With SevenNet-l3i5 (machine-learned potential), we obtain for Sn₂GeSiO₆ (space group R3) an elastic stiffness coefficient c44 of 1.45 GPa.
With SevenNet-0+D3(BJ) (machine-learned potential), we obtain for Ga₆ScInN₈ (space group R-3m) an elastic stiffness coefficient c44 of 85.74 GPa, a Poisson's ratio νH in the Hill approximation of 0.319, a speed of sound (longitudinal, polycrystalline) of 6.706 km/s, a polycrystalline shear wave velocity of 3.457 km/s and a Debye temperature derived from elastic moduli of 532.4 K.
With PET-OMat-S (machine-learned potential), we obtain for AlGaN₂ (space group P4/mmm) (on the lattice of ScGaN2) an elastic stiffness coefficient c44 of 189.4 GPa.
Calculations on In2PAs (space group P-4m2) with DFT (PBE) (remark: doubtful) yield an elastic stiffness coefficient c44 of 34.93 GPa, a Poisson's ratio νH in the Hill approximation of 0.288, a HV (empirical estimate) of 4.004 GPa, a speed of sound (longitudinal, polycrystalline) of 4.247 km/s, a polycrystalline shear wave velocity of 2.319 km/s and a Debye temperature derived from elastic moduli of 252.8 K.
Calculations on TiN (titanium mononitride) with DFT (PBE) yield an elastic stiffness coefficient c44 of 162.1 GPa. Measurements on it find a C44 of 163 GPa (cubic).
Calculations on Cr₂MnSb₃ (space group P-3m1) with SevenNet-0 (machine-learned potential) yield an elastic stiffness coefficient c44 of 58.21 GPa, a Poisson's ratio νH in the Hill approximation of 0.303, a speed of sound (longitudinal, polycrystalline) of 4.128 km/s, a polycrystalline shear wave velocity of 2.193 km/s and a Debye temperature derived from elastic moduli of 267.1 K.
With r2SCAN meta-GGA, we obtain for TaRu₃ (space group Pm-3m) an elastic stiffness coefficient c44 of 183.2 GPa, a Poisson's ratio νH in the Hill approximation of 0.303, a speed of sound (longitudinal, polycrystalline) of 5.916 km/s, a polycrystalline shear wave velocity of 3.147 km/s and a Debye temperature derived from elastic moduli of 428.6 K.
With DFT (PBEsol), we obtain for Pt (platinum) an elastic stiffness coefficient c44 of 78.34 GPa, a Poisson's ratio νH in the Hill approximation of 0.395, a speed of sound (longitudinal, polycrystalline) of 4.194 km/s, a polycrystalline shear wave velocity of 1.748 km/s and a Debye temperature derived from elastic moduli of 238.9 K. As measured, it has a C44 of 76.5 GPa (single crystal, 300 K), a Poisson's ratio of 0.39, a longitudinal speed of sound of 4.08 km/s (ultrasonic), a transverse speed of sound of 1.67 km/s (polycrystal, 293 K) and a Debye temperature of 225 K.
Calculations on Hg₂TeS (space group R-3m) (on the lattice of Pb2TeS) with DFT (PBE) yield an elastic stiffness coefficient c44 of -1.75 GPa.
Calculations on VSiO₄ (space group I4₁md) with MACE-MPA-0 (machine-learned potential) yield an elastic stiffness coefficient c44 of 139.5 GPa, a Poisson's ratio νH in the Hill approximation of 0.278, a speed of sound (longitudinal, polycrystalline) of 9.841 km/s, a polycrystalline shear wave velocity of 5.454 km/s and a Debye temperature derived from elastic moduli of 865.2 K.
Calculations on wurtzite indium(III) antimonide with r2SCAN meta-GGA yield an elastic stiffness coefficient c44 of 17.83 GPa, a Poisson's ratio νH in the Hill approximation of 0.282, a HV (empirical estimate) of 3.319 GPa, a speed of sound (longitudinal, polycrystalline) of 3.605 km/s, a polycrystalline shear wave velocity of 1.986 km/s and a Debye temperature derived from elastic moduli of 201.0 K. As measured, InSb (F-43m) has a longitudinal speed of sound of 3.8 km/s and a transverse speed of sound of 1.91 km/s (293 K). As measured, InSb (sphalerite, F-43m) has a Poisson's ratio of 0.27 and a Knoop hardness of 2.2 GPa (25 g load). As measured, InSb (zincblende, F-43m) has a Debye temperature of 203 K (300 K).
With MACE-MPA-0 (machine-learned potential), we obtain for ScGaGeO (space group R-3m) (remark: doubtful: it relaxed to a cell whose proportions differ from the given one's by over 8%) an elastic stiffness coefficient c44 of 51.79 GPa, a Poisson's ratio νH in the Hill approximation of 0.366, a speed of sound (longitudinal, polycrystalline) of 5.104 km/s, a polycrystalline shear wave velocity of 2.343 km/s and a Debye temperature derived from elastic moduli of 307.4 K.